DFT results

formula & space group & system & theory & remark & result \\
\hline
monoclinic Pd$_5$Ag & #12 & +2% biaxial strain in the (001) plane & PET-OMat-S (machine-learned potential) & - & energy relative to the unstrained cell 8.844 meV/atom; mean in-plane stress, positive in tension 4.240 GPa \\
cubic TiCu$_5$ & #216 & +1.5% uniaxial strain along [110] & PET-OMAD-S (machine-learned potential) & - & energy relative to the unstrained cell 1.660 meV/atom; uniaxial stress, positive in tension 2.795 GPa \\
Sr2AlNbO6 & P4/mmm & +2% uniaxial strain along [001], other dimensions held & SevenNet-l3i5+D3(BJ) (machine-learned potential) & - & energy relative to the unstrained cell 3.541 meV/atom; uniaxial stress, positive in tension 4.543 GPa \\
trigonal Ga$_3$B$_3$As$_4$Sb$_2$ & #156 & -3.6% biaxial strain in the (0001) plane, other dimensions held & PBEsol & - & energy relative to the unstrained cell 30.50 meV/atom; mean in-plane stress, positive in tension -7.202 GPa \\
trigonal Fe$_3$Co$_2$ & #164 & -3% biaxial strain in the (0001) plane & MEAM (force field) & - & energy relative to the unstrained cell 29.04 meV/atom; mean in-plane stress, positive in tension -12.42 GPa \\
β-uranium disilicide & #191 & +3% biaxial strain in the (10-10) plane, other dimensions held & PET-OMat-S (machine-learned potential) & - & energy relative to the unstrained cell 24.71 meV/atom; mean in-plane stress, positive in tension 6.889 GPa \\
tetragonal Ag$_4$Mg$_5$Tl & #123 & +4.5% biaxial strain in the (001) plane & r2SCAN & doubtful & energy relative to the unstrained cell 15.67 meV/atom \\
rhombohedral In$_4$Al$_3$P$_5$As$_2$ & #160 & +2% uniaxial strain along [11-20] & r2SCAN & - & energy relative to the unstrained cell 2.996 meV/atom; uniaxial stress, positive in tension 1.978 GPa \\
87R-silicon carbide & #160 & +2.4% biaxial strain in the (0001) plane, other dimensions held & PET-OMAD-S+D3(BJ) (machine-learned potential) & - & energy relative to the unstrained cell 20.87 meV/atom; mean in-plane stress, positive in tension 12.99 GPa \\
trigonal NiAgPd$_2$In$_2$ & #156 & -2% biaxial strain in the (11-20) plane & PET-MAD-S 1.6 (machine-learned potential) & - & energy relative to the unstrained cell 8.800 meV/atom; mean in-plane stress, positive in tension -4.554 GPa \\
tetragonal ZrNi$_2$Si$_2$ & #139 & -2% biaxial strain in the (100) plane & MACE-MPA-0 (machine-learned potential) & - & energy relative to the unstrained cell 10.57 meV/atom; mean in-plane stress, positive in tension -6.447 GPa \\
WRu4NiAl2 & R-3m & -2.4% biaxial strain in the (10-10) plane & PET-OMAD-S (machine-learned potential) & - & energy relative to the unstrained cell 21.43 meV/atom; mean in-plane stress, positive in tension -11.10 GPa \\
FeIr8 & I4/mmm & +3% biaxial strain in the (001) plane, other dimensions held & r2SCAN & doubtful & energy relative to the unstrained cell 56.32 meV/atom \\
monoclinic Ca$_5$Pt$_4$ & #12 & +2.25% biaxial strain in the (001) plane & r2SCAN & - & energy relative to the unstrained cell 5.805 meV/atom; mean in-plane stress, positive in tension 1.771 GPa \\
rhombohedral GaAl$_3$As$_4$ & #160 & -1% biaxial strain in the (0001) plane & GFN1-xTB (tight binding) & - & energy relative to the unstrained cell 1.847 meV/atom; mean in-plane stress, positive in tension -1.333 GPa \\
Hg8SeTe7 & Pmm2 & -1.2% biaxial strain in the (001) plane & Stillinger-Weber (force field) & - & energy relative to the unstrained cell 1.496 meV/atom; mean in-plane stress, positive in tension -0.609 GPa \\
monoclinic SiSSe & #14 & +2% uniaxial strain along [001], other dimensions held & PET-OMAD-S+D3(BJ) (machine-learned potential) & - & energy relative to the unstrained cell 2.030 meV/atom; uniaxial stress, positive in tension 1.403 GPa \\
CuAl2S3I & Cm & +4.5% uniaxial strain along [100], other dimensions held & PET-MAD-S 1.6 (machine-learned potential) & - & energy relative to the unstrained cell 11.67 meV/atom; uniaxial stress, positive in tension 3.645 GPa \\
monoclinic Ta$_7$W & #12 & +4.5% shear strain between [010] and [001] & EAM (force field) & - & energy relative to the unstrained cell 10.30 meV/atom; shear stress 4.160 GPa \\
tetragonal TiAu$_4$ & #87 & -2% biaxial strain in the (001) plane & optPBE-vdW & - & energy relative to the unstrained cell 4.164 meV/atom; mean in-plane stress, positive in tension -1.866 GPa \\
HfSn2SSe5 & P3m1 & +0.75% uniaxial strain along [1-100] & PET-OMat-S+D3(BJ) (machine-learned potential) & - & energy relative to the unstrained cell 0.436 meV/atom; uniaxial stress, positive in tension 0.738 GPa \\
cubic inverse perovskite Ca$_3$GeO & - & +3% biaxial strain in the (001) plane & r2SCAN & - & energy relative to the unstrained cell 16.42 meV/atom; mean in-plane stress, positive in tension 4.036 GPa \\
triclinic Zr$_2$Mo$_3$WO$_{16}$ & #1 & -1% biaxial strain in the (001) plane & PET-OMAD-S (machine-learned potential) & - & energy relative to the unstrained cell 1.524 meV/atom; mean in-plane stress, positive in tension -1.958 GPa \\
monoclinic Au$_4$Ag$_2$Cd$_3$ & #12 & -2.4% biaxial strain in the (010) plane & r2SCAN & doubtful & energy relative to the unstrained cell 9.251 meV/atom \\